Within DFT-r2SCAN, Hf2ZnN in R-3m, #166 ((0001) plane strained biaxially by -1.2%) (remark: doubtful) is found to have an average Fermi velocity of 4.937 10⁵ m/s.

TiBiS2 in P-6m2, #187 (strained +1.8% in shear between [11-20] and [0001]) was studied in WC (remark: doubtful), where its average Fermi velocity equals 3.964 10⁵ m/s.

Within r2SCAN+D3(BJ), CaSn2Sb in P4/mmm, #123 ((001) plane strained biaxially by -3%) (remark: doubtful) is found to have an average Fermi velocity of 8.183 10⁵ m/s and a ΔE vs. the undeformed cell of 12.94 meV per atom.

PtAg3 in Pm-3m, #221 (at 4 GPa) was studied in DFT (LDA), where its average Fermi velocity equals 8.037 10⁵ m/s.

Within r2SCAN+D3(BJ)-ATM, Cu2In in R3m (on the lattice of Ag2In) (remark: doubtful) is found to have an average Fermi velocity of 9.356 10⁵ m/s.

Within rSCAN, LaIrNi in P-6m2, #187 is found to have an average Fermi velocity of 1.849 10⁵ m/s.

Within r2SCAN+SOC, Mg2PtCu in Cmmm, #65 (constrained to the Mg2PtPd lattice) (remark: doubtful) is found to have an average Fermi velocity of 8.379 10⁵ m/s.

CuAg3 in P-6m2 was studied in DFT-r2SCAN (remark: doubtful), where its average Fermi velocity equals 12.85 10⁵ m/s.

Within WC, TiZr in Pmma, #51 (remark: doubtful) is found to have an average Fermi velocity of 2.501 10⁵ m/s.

Hf2CuGa in Fm-3m, #225 was studied in vdW-DF3-opt2 (remark: doubtful), where its average Fermi velocity equals 2.981 10⁵ m/s.

Within DFT-r2SCAN, TaPd2Zn in P4/mmm (remark: doubtful) is found to have an average Fermi velocity of 5.775 10⁵ m/s.

ScRhNiZn in F-43m, #216 was studied in WC, where its average Fermi velocity equals 3.438 10⁵ m/s.

ZrPtCu2 in P4/mmm, #123 was studied in SCAN (remark: doubtful), where its average Fermi velocity equals 3.034 10⁵ m/s.

Within DFT (LDA), SrAg2In in F-43m, #216 (remark: doubtful) is found to have an average Fermi velocity of 6.080 10⁵ m/s.

PdCd in Pm-3m (on the lattice of PdIn) was studied in HSEsol (remark: doubtful), where its average Fermi velocity equals 8.922 10⁵ m/s.

MgIr2Ga in P4/mmm was studied in TM (remark: doubtful), where its average Fermi velocity equals 8.908 10⁵ m/s.

Within MS-B86bl, 4H-Cu in P6_3/mmc, #194 (remark: doubtful) is found to have an average Fermi velocity of 9.762 10⁵ m/s.

PtCd in P4/nmm, #129 was studied in DFT-HSE06 (remark: doubtful), where its average Fermi velocity equals 7.980 10⁵ m/s.

CdGa in P-6m2, #187 (constrained to the MgGa lattice) was studied in TPSS (remark: doubtful), where its average Fermi velocity equals 12.98 10⁵ m/s.

TiNb2Co in Imm2 (on the lattice of TiMo2Co) was studied in DFT-PBEsol, where its average Fermi velocity equals 2.527 10⁵ m/s.

W2IrPt in Cmmm, #65 was studied in DFT-r2SCAN (remark: doubtful), where its average Fermi velocity equals 5.117 10⁵ m/s.

Within MS0, LuLaC2 in R-3m, #166 (remark: doubtful) is found to have an average Fermi velocity of 3.174 10⁵ m/s.

Within DFT-r2SCAN, NiAs-type TiSe in P63/mmc (-2% biaxial strain in the (11-20) plane) (remark: doubtful) is found to have an average Fermi velocity of 2.403 10⁵ m/s.

Within MS-B86bl, Pd2PtSn in P4/mmm, #123 ((001)-plane biaxial strain: -4.5%, cell clamped out of plane) is found to have an average Fermi velocity of 2.941 10⁵ m/s, a ΔE vs. the undeformed cell of 105.2 meV per atom and an average of the two in-plane principal stresses (tension taken as positive) of -25.96 GPa.

MnIr2Ga in P4/mmm, #123 was studied in BLYP (remark: doubtful), where its average Fermi velocity equals 2.629 10⁵ m/s.

Pt3Pd in Pm-3m was studied in DFT-HSE06 (remark: doubtful), where its average Fermi velocity equals 3.731 10⁵ m/s.

Within DFT-r2SCAN, CaCd2In in Fm-3m, #225 (constrained to the CaAg2In lattice) (remark: doubtful) is found to have an average Fermi velocity of 10.85 10⁵ m/s.

Within SCAN, MoPt2 in I4/mmm (on the lattice of TaPt2) is found to have an average Fermi velocity of 2.438 10⁵ m/s.

Within rev-vdW-DF2, Sr2Cu in Fm-3m, #225 (constrained to the Sr2Rh lattice) is found to have an average Fermi velocity of 3.760 10⁵ m/s.

Ca2Cu in I4/mmm, #139 was studied in TM, where its average Fermi velocity equals 4.239 10⁵ m/s.

GaAg3 in P-6m2 was studied in MS-PBEl (remark: doubtful), where its average Fermi velocity equals 11.14 10⁵ m/s.

Within DFT-HSE06, Ti2WPt in Fm-3m, #225 (constrained to the Ti2WCu lattice) (remark: doubtful) is found to have an average Fermi velocity of 4.572 10⁵ m/s.